{"compound": "glassy HfSiO₄", "system": "reaction Si-O + CH3OH → Si-OCH3 + H-O of one molecule with one Si-O bond, at one 1.59 Å bond picked for a low product, with the attacked Si bonded to 4 O, and the leaving O to 1 Si and 1 Hf at an angle of 103° to the bond, at the transition state", "method": "r²SCAN+rVV10", "remark": "a learned potential made the glass; leaves out any barrier to the bond's final parting", "imaginary wavenumber with the rest of the glass held still [cm-1]": 1010, "distance from the attacked Si to the leaving O [Å]": 1.73, "distance from the attacked Si to the molecule's O [Å]": 1.82, "distance from the molecule's O to the transferred H [Å]": 1.18, "distance from the leaving O to the transferred H [Å]": 1.26}
{"compound": "amorphous TaC with one Ta atom replaced by P", "system": "arithmetic mean over sites", "method": "PBEsol on r²SCAN geometries", "remark": "not checked against measurements; a learned potential made the glass", "substitution energy (against bulk P and bulk Ta) [eV]": 3.04}
{"compound": "fluorine-passivated Si(100)-2×1 surface with a single F on every dimer atom", "system": "N atom (bonded to 2 C and Ti, and to Si of the surface) of intact adsorbed Ti(NMe2)4, surface coverage 0.85 nm⁻²", "method": "HSE06 ΔSCF on r²SCAN+rVV10 geometries", "remark": "not checked against measurements; partly dissociated, with a bond stretched by over 18%; at best metastable, as a reacted form is lower", "core-level N 1s binding-energy shift (relative to N bonded to 2 C and Ti in gaseous Ti(NMe2)4) [eV]": 2.17}
{"compound": "amorphous In-Zn mixed oxide with a molar In-to-Zn ratio of 1:2", "system": "Zn atom (bonded to 4 O; 3.22 Å from the defect) (the lower in coupling of 2 such) at an O vacancy (charge 0; the missing O was bonded to 2 In and 2 Zn; nearest metals In at 1.7 Å, Zn at 2.1 Å, Zn at 2.4 Å, In at 2.6 Å and Zn at 3.2 Å)", "method": "HSE06 on r²SCAN geometries", "remark": "such values missed their lab check; a learned potential made the glass; it may ionize in a larger cell; the sign means little, as η is near 1", "quadrupole coupling C_Q of ⁶⁷Zn [MHz]": -19.6}